First-principles data

crystal & space group & case & functional & cathodic limit vs. Li [V] & theoretical Li capacity of the first reduction plateau [mAh/g] & oxidative stability limit versus lithium [V] & first-step Li extraction capacity [mAh/g] \\
\hline
LiCdScF$_6$ & #163 & metal: Li & r2SCAN meta-GGA & 2.60 & 193 & 6.40 & 96 \\